DFT results

According to r²SCAN on HSE06 geometries, the aluminum–aluminum complex (Al_Hf–Al_Hf) in baddeleyite-type hafnium dioxide (charge -1, spin 1/2, about C1 symmetry, nucleus: O with 1 Al at 1.95 Å and 2 Hf at 2.01 to 2.03 Å, 2.54 Å from the atom with the most spin) (remark: this charge is never the stable one; in a test radical the isotropic part was over 25% off the all-electron value) has a ¹⁷O A_iso of -7.86 MHz and a ¹⁷O anisotropic HFCC A_aniso (A∥ = A_iso + 2A_aniso) of -7.32 MHz. At the r²SCAN+rVV10 level, the reaction O-H* + O-Al(NMe2)2* → (O)2Al(NMe2)* + HNMe2 (later ligand exchange; following O-H* + Al(NMe2)3 → O-Al(NMe2)2* + HNMe2; the grafted Al is bonded to one O and one OH of the surface) on amorphous SiO2 with 4.1 OH per nm² (1.45 nm² cell) (remark: one patch of a glass that a learned potential made) shows a TS bond length of the new H-N bond of 1.22 Å, a TS bond length of the new Al-O bond of 2.67 Å, a TS bond length of the scissile O-H bond of 1.28 Å, a TS bond length of the scissile Al-N bond of 1.88 Å and a lower bound on the magnitude of the unstable-mode frequency at the transition state of 369 1/cm.